[r²SCAN] monoclinic cobalt titanium rhodium selenide CoTiRhSe₄ (space group Cm, monoclinic): cell volume per atom = 18.7 Å3/atom
[r²SCAN] MnP-type PdSi, P = 3 GPa: Debye temperature from elastic constants = 421.5 K
[HSE06@PBE] GeSb₂Te₄, nanosheet (remark: doubtful: the k-points may have missed a band edge, or a crossing of bands): calculated VBM–CBM gap = 0.72 eV
[r²SCAN] cubic intermetallic MoNi₇ (space group Fm3̄m, cubic), -4.5% equibiaxial strain in (001): DOS within ~0.2 eV of E_F = 0.988 states/eV per atom, spin polarization near E_F = -30.05 %, largest atomic spin magnetic moment = 0.837 μB, strain energy = 44.26 meV atom⁻¹, average in-plane stress (tensile positive) = -15.55 GPa
[HSE] Mn2MoN (space group R-3m) (remark: not the ground state): net spin moment = 1.39 Bohr magnetons per atom
[HSE] monoclinic copper mercury indium telluride CuHgInTe₃ (space group Cm, monoclinic): calculated VBM–CBM gap = 0.53 eV
[MACE-MPA-0 (machine-learned potential)] Y6RuO12 (space group R-3) (remark: without LO-TO splitting): maximum zone-center phonon frequency (no LO-TO splitting) = 634 cm-1
[GGA-PBEsol] tetragonal YZnSbO (space group P4/nmm, tetragonal): cell volume per atom = 19.0 Å3/atom
[MACE-MPA-0 (machine-learned potential)] orthorhombic intermetallic Mo₄Cu₃ (space group Fmmm, orthorhombic): lowest zone-centre optic mode frequency (negative when imaginary) = 53.14 cm-1
[HLE16] rhombohedral barium nickel oxide Ba₃NiO₄ (space group R3̄c, rhombohedral), +1% biaxial (0001) strain at constant perpendicular cell length: net spin moment = 0.25 Bohr magnetons per atom
[GGA-PBEsol] tetragonal yttrium nickel selenide Y₅NiSe₄ (space group I4/m, tetragonal): DOS within ~0.2 eV of E_F = 0.660 states/eV per atom, shear modulus (VRH average) = 42.60 GPa, E_Hill = 108.5 GPa, elastic stiffness c11 = 158.5 GPa, elastic stiffness c12 = 50.44 GPa, elastic stiffness c13 = 29.91 GPa
[GGA-PBEsol] Sr3PbTi2O9 (space group P-3m1), on the lattice of Sr3PbSn2O9: median optical transition energy = 5.346 eV